Calculations on a Ga atom (neighbours O at 1.86, 1.90, 1.95 and 1.99 Å; H at 1.72 Å; nearest metal Ga at 3.00 Å; 1.72 Å from the defect) at an O vacancy holding two H (charge +2; as one H on metal and a hydroxyl; the missing O was bonded to 2 In and 2 Ga; nearest metals Ga at 1.8 Å, In at 2.0 Å, Ga at 2.4 Å, In at 2.6 Å and In at 3.7 Å) in melt-quenched amorphous InGaZnO4 (quench rate 270 K/ps) with r2SCAN (remark: such values missed their lab check; a learned potential made the glass) yield a ⁷¹Ga quadrupole coupling C_Q (eQV_zz/h) of 15.3 MHz and an EFG asymmetry parameter η of 0.57.